Calculated properties

We ran HSE06 on substitutional Mo (MoSi) in silicon-I (charge -1, spin 1/2, about D2d symmetry, nucleus: Si with 4 Si at 2.35 to 2.36 Å, 3.87 Å from the atom with the most spin, mean of 8 alike) and found that its site spin magnetisation (Voronoi-cell integration) is 0.002 electrons and its atomic p spin population ρp (PAW sphere) is 0.002 electrons.
When the reaction Ru(Me-amd)* + O* → Ru(CH3NC(CH2)NCH3)* + OH* on Ru(10-11) (Me-amd: N,N'-dimethylacetamidinate) is calculated with rev-vdW-DF2 (remark: the barrier may be too low, as DFT didn't follow the whole path), the r(C···H) of the scissile bond in the transition structure is 1.57 Å, the hydrogen-oxygen distance in the activated complex (bond being formed) is 1.11 Å, the absolute value of the transition-state imaginary frequency, frozen slab is 595 cm⁻¹, the net Bader charge of the adsorbate at the transition state is -0.99 e and the ZPE difference between transition state and initial state is -0.13 eV.
When rutile TiO2 with 2 Al for Ti and 1 O vacancy in 16 formula units (lowest arrangement found, (110) film at -1% biaxial strain, space group Fmm2, the ideal rutile cell's axes a ≤ b) is calculated with LDA (remark: not checked against measurements; the rutile cell can't hold a distortion that may lower it; for one orientation of the dopants), the unit cell parameter a is 4.528 Å, the cell parameter along the b axis is 4.528 Å, the length of lattice vector c is 2.883 Å, the V/Z is 29.54 Å³ and the maximum deviation of the cell angles from 90° is 2.0 deg.
When polar orthorhombic (Pca21) Hf0.5Zr0.5O2 with Ce on 18.8% of the cation sites (stress-free, one quasi-random Hf13Zr13Ce6O64 cell, single domain, axis 1 the long one and 3 along the polarization as counted from fluorite) is calculated with PBEsol (remark: not checked against measurements), the e33 is -1.27 C m⁻², the e31 is -0.91 C m⁻², the e32 is -1.29 C m⁻², the e15 is -0.08 C m⁻² and the e24 is 0.74 C m⁻².
We ran harmonic transition-state theory on optB88-vdW//rev-vdW-DF2 on the reaction Al(CH3CH(CH2)CH3)3* + ScBr3* → Al(CH3CH(CH2)CH3)3Br* + ScBr2* on Al/Sc-terminated Al3Sc(111) (remark: the same calculation in rev-vdW-DF2 missed its lab check on barriers; no saddle was found on the path) and found that its log10 of the forward rate constant in site⁻¹ s⁻¹ at 200 °C and unit coverages is 1.4, its log10 of the forward rate constant in site⁻¹ s⁻¹ at 300 °C and unit coverages is 3.8, its log10 of the forward rate constant in site⁻¹ s⁻¹ at 400 °C and unit coverages is 5.4 and its log10 of the reverse rate constant in s⁻¹ at 300 °C, per site at unit coverages is 12.3.
We ran LC-ωPBE-D3(BJ)/SMD//B3LYP-D4 on the aqueous cleavage of the Si-O bond of Si(OH)3-OHf(OH)3 (a cluster model of a silicate of Hf) by HF with H3O⁺ (3 further explicit waters, etchant at 1 mol/L, its parts already together, an alternative to the lowest path found, associative path) (remark: this method missed its lab check; the metal has fewer neighbors than in many solids, so may react far more easily than its film; the metal may hold too few waters; forms with a further bridge, which can be much lower, were left out) and found that its Gibbs free energy barrier at 25 °C (largest rise from the reactants or any preceding minimum) is 71.4 kJ/mol.
We ran r²SCAN on an In atom (with a share of the trapped electrons; neighbours O at 2.12, 2.34, 2.34, 2.40 and 2.43 Å; nearest metal In at 2.93 Å; 4.24 Å from the defect) at interstitial H (charge -1; as a hydroxyl; nearest metals Ga at 2.5 Å, In at 2.6 Å, Ga at 2.8 Å, In at 3.2 Å and In at 3.3 Å) in amorphous oxide of In and Ga in the atomic ratio 1:1 (remark: such values missed their lab check, which had only other elements; a learned potential made the glass; metals trap two of the electrons, and in HSE06 such forms are almost never as stable as charge +1) and found that its C_Q (e²qQ/h) of ¹¹⁵In is -265 MHz and its electric field gradient asymmetry parameter is 0.47.
We ran r²SCAN+rVV10 on hexafluoroacetylacetone (enol) adsorbed on α-cristobalite SiO2(101) with 4.9 single silanols per nm² (molecularly adsorbed at 0.61 per nm²) (remark: this method missed its lab check) and found that its adsorbate binding energy Eb (more negative = stronger binding) is -0.74 eV.
When gaseous RhOI2 (name: diiodooxorhodium) is calculated with binary-encounter-Bethe (BEB) theory on Hartree-Fock orbitals with an ωB97M-V threshold (remark: not checked against measurements; Hartree-Fock's electronic state may differ from DFT's), the 10 eV total electron ionisation (EI) cross-section is 0.122 Å², the 12 eV total electron ionisation (EI) cross-section is 1.23 Å², the 15 eV total electron ionisation (EI) cross-section is 3.64 Å², the 20 eV total electron ionisation (EI) cross-section is 7.23 Å², the 30 eV total electron ionisation (EI) cross-section is 11.6 Å² and the 50 eV total electron ionisation (EI) cross-section is 14.7 Å².
We ran LDA on a 5-layer stack of WSe2 in AbA CaC AcA CaC AcA stacking (sites lettered from the bottom, anions in capitals) (remark: not checked against measurements; the LDA lacks long-range dispersion) and found that its interlayer E_bind (per interface) is 13.17 meV/Å².
We ran transition-state theory on r²SCAN+rVV10 on one Cl2 molecule in borophosphosilicate glass (Si₂₈B₆P₄O₇₅, B:P:Si = 3:2:14) (at one cell's bottleneck, in a ring of 5 Si, 1 B, 1 P and 7 O atoms, centred 2.19 Å from the nearest atom of the undisturbed glass, closest contact Cl to B 2.56 Å) (remark: not checked against measurements; the glass is a bond-switching model; may hold only below about 10^5 Pa; uncertain by an order of magnitude or more; a real film may be far more permeable) and found that its common logarithm of that cell's permeation coefficient in mol/(m s Pa) for a dilute gas at 25 °C is -37.1.
When the reaction O-H* + HfI4 → O-HfI3* + HI on OH-terminated a-MoO₃ (4.1 OH/nm²) as a model for molybdenum native oxide (lateral cell area 1.46 nm², under 10 Pa of gas) is calculated with transition-state theory on optB88-vdW//r²SCAN+rVV10 (remark: not checked against measurements; a structure isn't fully relaxed; one patch of a glass that a learned potential made), the Ea,des of the gaseous product at 250 °C (Arrhenius) is 0.41 eV and the base-10 logarithm of the product desorption rate constant in s⁻¹ at 250 °C is 11.2.